PBEsol+DMFT gives Fe2CoAl (F-43m) a maximum long-time d-shell magnetic moment in the paramagnetic phase of 2.331 Bohr magnetons and a largest equal-time local magnetic moment of any d shell of 2.614 Bohr magnetons.
PBEsol+DMFT predicts that monoclinic Cd$_2$MnSbO$_6$ (C2/m) (remark: not the ground state) has a maximum long-time d-shell magnetic moment in the paramagnetic phase of 3.905 Bohr magnetons and a largest equal-time local magnetic moment of any d shell of 3.981 Bohr magnetons.
PBEsol+DMFT gives the (100) surface of Fe2CoPt (I-4m2) (5.4 Å film) a maximum long-time d-shell magnetic moment in the paramagnetic phase of 2.731 Bohr magnetons and a largest equal-time local magnetic moment of any d shell of 2.879 Bohr magnetons.
PBEsol+DMFT predicts that the Mn$_{V}$ defect in α-Sr$_2$VO$_4$ (1/5 substitution) has a maximum long-time d-shell magnetic moment in the paramagnetic phase of 2.912 Bohr magnetons and a largest equal-time local magnetic moment of any d shell of 3.104 Bohr magnetons.
PBEsol+DMFT predicts that orthorhombic Mg$_5$MnPt$_6$ (Immm) has a maximum long-time d-shell magnetic moment in the paramagnetic phase of 3.962 Bohr magnetons and a largest equal-time local magnetic moment of any d shell of 4.054 Bohr magnetons.
PBEsol+DMFT predicts that monoclinic Rb$_2$P$_2$MnS$_6$ (P2$_1$/c) has a maximum long-time d-shell magnetic moment in the paramagnetic phase of 4.805 Bohr magnetons and a largest equal-time local magnetic moment of any d shell of 4.825 Bohr magnetons.
PBEsol+DMFT gives a (100) film of Y2Pd2In (about 8 Å thick) a maximum long-time d-shell magnetic moment in the paramagnetic phase of 0.011 Bohr magnetons, a largest equal-time local magnetic moment of any d shell of 0.772 Bohr magnetons and a QP mass enhancement of 1.003.
PBEsol+DMFT gives the Co$_{B}$ defect in cubic BN (12.5% Co-doped) a maximum long-time d-shell magnetic moment in the paramagnetic phase of 1.467 Bohr magnetons and a largest equal-time local magnetic moment of any d shell of 1.983 Bohr magnetons.